* calcium yttrium tin nitride (CaY2SnN) (space group P4/mmm): DFT (r2SCAN) density of states at the Fermi level with spin-orbit coupling 0.39 per eV per atom
* intermetallic Ag2Au2Zn7 (space group Imm2): DFT (r2SCAN) formation energy per atom -0.1 eV per atom
* intermetallic Sr2PtIn2 (space group C2/m): DFT (r2SCAN) orbital-resolved DOS at EF for Sr 4d (eV⁻¹ per Sr atom) 0.43, orbital-resolved DOS at EF for Pt 5d (eV⁻¹ per Pt atom) 0.22, orbital-resolved DOS at EF for In 5s (eV⁻¹ per In atom) 0.040, orbital-resolved DOS at EF for In 5p (eV⁻¹ per In atom) 0.68
* TlSr2AtO6 (space group R3): r²SCAN + SOC SOC-induced valence-band spin splitting 2 meV, α (VB spin splitting) 0.08 eV Å, spin splitting of the conduction band 5 meV, SOC-induced spin-splitting parameter α (conduction band) 0.22 eV Å
* intermetallic Ca3MgNi8 (space group R3m): DFT (r2SCAN) resistivity–mean free path product along the worst axis 19.6 ×10⁻¹⁶ Ω m², spin polarisation of the current -5 %
* manganese zirconium sulfide (MnZrS4) (space group P2/m): r²SCAN+rVV10 bulk modulus K 37 GPa
* Li3In(AsO4)2 (space group C2/m): DFT (r2SCAN) convex hull distance ΔE_hull 25 meV per atom, cohesion energy 4.40 eV per atom, crystal density 4.44 g/cm^3
* lanthanum rhodium gallium germanide (La3RhGa3Ge2) (space group P-62m): DFT (r2SCAN) (remark: metallic, and in good metals electrons carry most of the heat) B/G ratio 1.86, longitudinal sound velocity 4.18 km/s, vt 2.34 km/s, average sound speed v_avg 2.60 km/s, θ_Debye 274 K, minimum lattice contribution to the thermal conductivity 0.62 W/mK
* intermetallic CuAu2Zn4 (space group R-3m): DFT (r2SCAN) (remark: metallic, and in good metals electrons carry most of the heat) B/G ratio 7.52, longitudinal sound velocity 3.53 km/s, vt 1.19 km/s, average sound speed v_avg 1.35 km/s, θ_Debye 160 K, minimum lattice contribution to the thermal conductivity 0.52 W/mK
* Zr2AlSi (space group Amm2): DFT (r2SCAN) mean Bader effective charge QB of Zr 1.22 e, mean Bader effective charge QB of Al -0.13 e, mean Bader effective charge QB of Si -2.32 e
* intermetallic Hf3ZnAl2 (space group P4/mmm): DFT (r2SCAN) average atomic basin volume of hafnium from Bader analysis 17.6 Å³, average atomic basin volume of zinc from Bader analysis 18.6 Å³, average atomic basin volume of aluminum from Bader analysis 19.2 Å³
* intermetallic Mg6IrPd2 (space group P-3m1): DFT (r2SCAN) 5d-projected electron count per Ir site in the occupied bands 8.8, iridium 5d band centre (filled states only, Fermi level at zero) -2.12 eV, 4d-projected electron count per Pd site in the occupied bands 9.6, palladium 4d band centre (filled states only, Fermi level at zero) -3.26 eV
* AgPdF4 (space group P21/c): DFT (r2SCAN) single-crystal elastic constant C11 80.1 GPa, single-crystal elastic constant C12 62.4 GPa, single-crystal elastic constant C13 50.0 GPa, single-crystal elastic constant C22 95.7 GPa, single-crystal elastic constant C23 58.5 GPa, single-crystal elastic constant C33 89.0 GPa
* intermetallic Fe7ZnAl4 (space group P-3m1): hybrid DFT (HSE06) calculated band gap 0.0 eV
* C8H12O2 (space group P21/c): r²SCAN+rVV10 DOS effective mass md* of the conduction band 0.90 m0, Nc at room temperature 2.1e+19 cm^-3, energy difference between the first and second conduction bands 0.39 eV, effective mass of a hole (m*h) 4.6 m0, density of states effective mass of holes 5.2 m0, VB effective density of states at room temperature 3e+20 cm^-3
* Dy2B4C (space group Immm): DFT (r2SCAN) average atomic basin volume of dysprosium from Bader analysis 14.5 Å³, average atomic basin volume of boron from Bader analysis 9.7 Å³, average atomic basin volume of carbon from Bader analysis 13.1 Å³
* intermetallic Ca8PtSn2 (space group C2/m): DFT (r2SCAN) resistivity–mean free path product along the worst axis 91.2 ×10⁻¹⁶ Ω m²
* CuCm2(SO4)2(TeO3)2 (space group P-1): r²SCAN+U main component Vzz of the EFG tensor at S 1.95 ×10²¹ V/m², quadrupole asymmetry parameter for sulfur 0.96, absolute value of eQV_zz/h at the sulfur nucleus 3.28 MHz, max. NQR freq. (S) 1.88 MHz
* Nb2Ni3Si (space group P63/mmc): DFT (r2SCAN) mean Bader effective charge QB of Nb 1.01 e, mean Bader effective charge QB of Ni -0.59 e, mean Bader effective charge QB of Si -0.26 e
* EuBi3O4Cl3 (space group I4mm): r²SCAN+rVV10 orbital-resolved DOS at EF for Eu 5d (eV⁻¹ per Eu atom) 0.053, orbital-resolved DOS at EF for Eu 4f (eV⁻¹ per Eu atom) 3.63, orbital-resolved DOS at EF for Bi 6s (eV⁻¹ per Bi atom) 0.008, orbital-resolved DOS at EF for Bi 6p (eV⁻¹ per Bi atom) 0.15, orbital-resolved DOS at EF for O 2p (eV⁻¹ per O atom) 0.028, orbital-resolved DOS at EF for Cl 3p (eV⁻¹ per Cl atom) 0.020
* calcium nickel platinum antimonide (Ca2Ni3PtSb4) (space group P-4m2): DFT (r2SCAN) orbital-resolved DOS at EF for Ca 3d (eV⁻¹ per Ca atom) 0.28, orbital-resolved DOS at EF for Ni 3d (eV⁻¹ per Ni atom) 0.61, orbital-resolved DOS at EF for Pt 5d (eV⁻¹ per Pt atom) 0.39, orbital-resolved DOS at EF for Sb 5s (eV⁻¹ per Sb atom) 0.066, orbital-resolved DOS at EF for Sb 5p (eV⁻¹ per Sb atom) 0.39
* MgFeTeO6 (space group P312): r²SCAN+U main component Vzz of the EFG tensor at Te 9.04 ×10²¹ V/m², quadrupole asymmetry parameter for tellurium 0.11, main component Vzz of the EFG tensor at O -11.4 ×10²¹ V/m², quadrupole asymmetry parameter for oxygen 0.51, absolute value of eQV_zz/h at the oxygen nucleus 7.03 MHz, max. NQR freq. (O) 2.01 MHz
* potassium thallium iridium fluoride (KTlIrF6) (space group P-31c): DFT (r2SCAN) mean Bader effective charge QB of K 0.92 e, mean Bader effective charge QB of Tl 0.92 e, mean Bader effective charge QB of Ir 2.15 e, mean Bader effective charge QB of F -0.67 e
* intermetallic BaAg3Au2 (space group P6/mmm): DFT (r2SCAN) unscreened free-electron (Drude) plasma energy 5.64 eV, lowest bare plasma energy over all polarisations 4.04 eV, lowest-energy plasmon 3.21 eV, energy width of the transparent range above the plasmon 0.00 eV, negative of the ratio of the real to the imaginary part of the permittivity at 633 nm 0.81, solar absorptance at zero transmittance 33 %
* BaMoF7 (space group P21/c): r²SCAN+U shifted to the HSE06 gap calculated absorption onset relative to the band gap 0.62 eV, direct absorption edge (α = 10 μm⁻¹) 5.82 eV, coefficient of direct absorption for 589 nm light 0.00 per μm, ideal solar cell efficiency for a 0.5 μm thick absorber with direct absorption only 4.8 %
* C12H10Br2Se2 (space group P21): r²SCAN+rVV10 formation energy per atom 0.0 eV per atom
* calcium iron nitride (Ca3Fe2N4) (space group Imm2): DFT (r2SCAN) mean combined spin moment of each Fe atom and the polarization it induces 2.08 Bohr magnetons
* lithium copper oxide (Li6CuO4) (space group P42/nmc): r²SCAN shifted to the HSE06 gap static refractive index n(0) 1.72, optical dielectric constant 2.95, n(589 nm) 1.76, static electronic birefringence 0.053, birefringence at a wavelength of 589 nm 0.070, Abbe number 18
* calcium chromium ruthenium oxide (Ca2CrRuO6) (space group C2/m): DFT (r2SCAN) TC 430 K, molecular-field ordering temperature 595 K, Weiss constant θ -625 K, magnon energy bandwidth 123 meV
* strontium phosphide (Sr2P3) (space group Pnna): DFT (r2SCAN) orbital-resolved DOS at EF for Sr 4d (eV⁻¹ per Sr atom) 0.19, orbital-resolved DOS at EF for P 3p (eV⁻¹ per P atom) 0.29
* intermetallic Ca8PtIn2 (space group C2/m): DFT (r2SCAN) imaginary part of the dielectric constant due to interband transitions at 0.5 eV 39, imaginary part of the dielectric constant due to interband transitions at 0.75 eV 33, imaginary part of the dielectric constant due to interband transitions at 1 eV 31, imaginary part of the dielectric constant due to interband transitions at 1.25 eV 26, imaginary part of the dielectric constant due to interband transitions at 1.5 eV 21, imaginary part of the dielectric constant due to interband transitions at 2 eV 12
* Pd5Ge2 (space group C2/c): DFT (r2SCAN) formation energy per atom -0.4 eV per atom